First-principles data

Task: estimate the vdW-DF-cx result for Ir2 Mg1 Sn2 in P-3m1.
Answer: density of states within about 0.2 eV of the Fermi level 0.404 states/eV per atom

Q: What does r2SCAN+rVV10 give for the (001) surface of MoPt2 in Immm (16.5 Å film)?
A: The density of states within about 0.2 eV of the Fermi level is 0.766 states/eV per atom.

Task: estimate the r2SCAN+D3(BJ) result for a (010) slab of orthorhombic Cu2GeSe3 (thickness t = 11.7 Å) (remark: doubtful: it includes the strain energy of another functional's geometry).
Answer: surface energy 0.49 J/m2

Q: What does PBEsol give for the (110) surface of Sn3Te in P4/mmm (12.3 Å film)?
A: The work function is 4.01 eV.

Q: What does r2SCAN give for a neutral missing Se atom (v_{Se}) (site 2 of 2) in Ag3 Cs1 Se2 in C2/m (36 atoms per supercell, pure elements as reference)?
A: The formation energy is 1.79 eV.

Task: estimate the r2SCAN result for a neutral missing Pd atom (v_{Pd}) in Pd2 Sc1 Ti1 in P4/mmm (32 atoms per supercell).
Answer: density of states within about 0.4 eV of the Fermi level 1.045 states/eV per atom

Q: What does DD-RSH-CAM give for Ir substituting for Sn in Cu2ZnSnS4 in I-4 (1 in 4) (remark: doubtful)?
A: The net spin moment of the cell is 1 μB and the largest spin moment on one atom is 0.644 μB.

Q: What does SCAN+rVV10 give for a P-for-Te substitution (P_{Te}) (next to 1 Pd, 2 Pt and 1 Se) in Pd1 Pt1 Se2 Te2 in Pc (on 1 of 8 sublattice sites) (remark: doubtful: it includes the strain energy of another functional's geometry)?
A: The substitution energy is 0.16 eV.

Q: What does v2-sregTM give for a (100) slab of Co2 Ga2 Y1 in I4/mmm (thickness t = 4.0 Å)?
A: The density of states within about 0.2 eV of the Fermi level is 1.016 states/eV per atom, the spin polarisation near the Fermi level is -47.84 % and the largest spin moment on one atom is 1.011 μB.

Q: What does r2SCAN give for a neutral missing Nb atom (v_{Nb}) (site 1 of 2) in Al1 C2 Nb4 Zn1 in P-6m2 (32 atoms per supercell)?
A: The density of states within about 0.4 eV of the Fermi level is 0.404 states/eV per atom.

Q: What does r2SCAN give for a neutral missing Pd atom (v_{Pd}) (site 5 of 7) in Bi1 Cu1 Pd14 in Amm2 (32 atoms per supercell)?
A: The mean outward shift of the defect site's first shell of neighbours is -0.039 Å and the largest shift of a host atom is 0.070 Å.

Q: What does HSE06 give for the (10-10) surface of SrPt3Si2 in P63/mmc (10.9 Å film)?
A: The density of states within about 0.2 eV of the Fermi level is 0.398 states/eV per atom.